formula; system; functional; remark; result
O2_ads → 2 O_ads on Ir(111) (preadsorbed acac, 3.1 nm⁻²); 1.61 nm² cell, acac: acetylacetonate; harmonic transition-state theory on rev-vdW-DF2; "this method missed its lab check on clean surfaces' barriers; the layer rearranges into a lower form than its reference; an adsorbed state may be short-lived; the layer has a lower arrangement that the search missed; counts from the reactant's rearranged layer; the search may have missed a lower arrangement of the layer"; "lg(k_fwd/s⁻¹) at 200 °C 12.6; lg(k_fwd/s⁻¹) at 300 °C 12.7; lg(k_fwd/s⁻¹) at 400 °C 12.8"
the reaction CHCHCCHCHCHCC* → CHCCHCHCHCC* + CH* on Rh(100); -; harmonic transition-state theory on r2SCAN+rVV10//rev-vdW-DF2; the same calculation in rev-vdW-DF2 missed its lab check on barriers; "lg(k_fwd/s⁻¹) at 200 °C 1.7; lg(k_fwd/s⁻¹) at 300 °C 3.8; lg(k_fwd/s⁻¹) at 400 °C 5.3; log10 of the reverse rate coefficient in s⁻¹ per surface site at 300 °C, for unit coverages of the reacting species -2.8"
reaction Ru(cymene)(chd)* → Ru(cymene)* + chd* on Ru(0001) precovered with 5.0 O per nm²; 1.59 nm² cell, chd: 1,3-cyclohexadiene, cymene: p-cymene; harmonic transition-state theory on RPBE//rev-vdW-DF2; "the barrier may be too high, as the path starts above the reactants' lowest state; the path may rise further; only an estimate, as no saddle converged; may be too fast, as any rise to the separated fragments isn't counted; the reactant is unbound in this method, so this means little"; "lg(k_fwd/s⁻¹) at 200 °C -9.0; lg(k_fwd/s⁻¹) at 300 °C -5.1; lg(k_fwd/s⁻¹) at 400 °C -2.4"
the reaction Mo(CH2CHCH2)(Cp)* → Mo(Cp)* + CH2CHCH2* on Mo(111); -; harmonic transition-state theory on rev-vdW-DF2; "this method missed its lab check on barriers; an adsorbate's ring lies on the surface, and has nearly left its metal; the barrier may be too low, as DFT didn't follow the whole path"; "lg(k_fwd/s⁻¹) at 200 °C 10.5; lg(k_fwd/s⁻¹) at 300 °C 11.0; lg(k_fwd/s⁻¹) at 400 °C 11.3"